Calculated properties

skutterudite iridium triarsenide, at 600 kelvin by r²SCAN -> median heat-carrier MFP 89 nm, median phonon group velocity (heat-carrying modes) 3.0 km/s, median relaxation time τ of the heat carriers 27 ps
Mn$_{2}$FeP$_{3}$O$_{12}$ in C2/c, at 300 kelvin by r2SCAN+U -> median heat-carrier MFP 3.2 nm, median phonon group velocity (heat-carrying modes) 2.7 km/s, median relaxation time τ of the heat carriers 1.3 ps
cubic double perovskite strontium aluminum tantalate, at 600 kelvin by r²SCAN -> median heat-carrier MFP 2.1 nm, median phonon group velocity (heat-carrying modes) 3.6 km/s, median relaxation time τ of the heat carriers 0.54 ps
U$_{2}$(C$_{2}$O$_{4}$)F$_{6}$·2H$_{2}$O in C2/c, at 300 kelvin by r2SCAN+U -> median heat-carrier MFP 28 nm, median relaxation time τ of the heat carriers 10 ps